Computed values

Crystal, Space group, System, Theory, Remark, Result, experiment
V2CSe2, R-3m, -, r2SCAN+rVV10, -, exfoliation energy 23.1 meV/Å²; exfoliation energy 39 meV/atom; exfoliation energy from a better stacking 25.7 meV/Å²; layer states at Fermi level 0.20 per eV per atom; layer band overlap 0.33 eV, -
NaCdSb, Pnma, "(101) facet, NaSb termination above Na, from the bulk band edges", r2SCAN+rVV10, -, ionization potential 3.62 eV, -
YSc3O6, Ia-3, "(110) surface, ending in O over ScO, O and 2 Y, from the bulk band edges", r2SCAN, -, electron affinity 1.03 eV, -
ordered zincblende In0.5Ga0.5As, -, "diffusion of interstitial Pd, charge state 0", r2SCAN, -, migration barrier (within the (0 0 1) plane) 0.20 eV, -
trigonal Ti2C, R-3m, "(10-14) facet, Ti2C termination above Ti2C", r2SCAN, -, outer atoms move out from slab middle (C) 0.07 Å, -
ordered Hg0.5Cd0.5Te, Pmn21, "Hg_Cd, optimal growth conditions for forming the defect", r2SCAN+rVV10 with HSE06 band edges, -, formation energy with Fermi level at valence band top (charge +2) 0.82 eV; formation energy with Fermi level at valence band top (charge 0) 0.01 eV, -
BaZn2(PO4)2, P21/c, "Li on Zn's site, site 4e at 0.43 0.07 0.71", r2SCAN with HSE06 band edges, further charges may be stable, transition level above valence band (0/-1) 1.98 eV; transition level below conduction band (0/-1) 4.13 eV, -
Ca3MgO4, Cmmm, "Cl_O, 4h site at (0.26, 0, 0.5), under the most favorable growth conditions for the defect", r2SCAN with HSE06 band edges, further charges may be stable, formation energy with Fermi level in mid gap 0.40 eV, -
α-Ga, -, "(110) facet, Ga termination above Ga", r2SCAN, -, surface energy 0.73 J/m2, Ga (Cmce): mean surface energy 0.767 J/m² (283 to 293 K)
NiAsO2, P2/c, "(100) surface, ending in half a plane of As over O", r2SCAN, -, work function 3.56 eV, -
BaMg3TiN4, Cm, "Mg on Ba's site, in the growth that favours it most", r2SCAN with HSE06 band edges, -, formation energy with Fermi level at valence band top (charge 0) 1.71 eV; formation energy with Fermi level at valence band top (charge -1) 4.60 eV; formation energy with Fermi level at valence band top (charge -2) 8.36 eV, -
SrAl2Cl8, P2/c, -, r2SCAN+rVV10, -, exfoliation energy 8.5 meV/Å²; exfoliation energy 35 meV/atom; layer ionisation energy 8.36 eV; layer electron affinity 1.98 eV; layer thickness between outermost nuclei 4.97 Å, -
GeSb2Se4, R-3m, "(10-110) facet, Se termination above Sb, from the bulk band edges", HSE06, -, ionization potential 4.56 eV, -
Zn0.625Mg0.375V2O4, I41/a, disordered solid solution, r2SCAN+U, -, mean nearest neighbour distances (Zn–O) 1.97 Å; mean nearest neighbour distances (Mg–O) 1.97 Å, -
Ga2S3, Imm2, Sn_Ga, r2SCAN with HSE06 band edges, -, emission width at 300 K (hole capture at charge 0) 0.52 eV, -
baddeleyite-type HfO2, -, S_O–La_Hf center, HSE06, the host may rearrange around La_Hf–S_O(+7); La_Hf–S_O(+7) may not be converged; a level of La_Hf–S_O may be missing, net spin moment (charge +7) 0 μB, -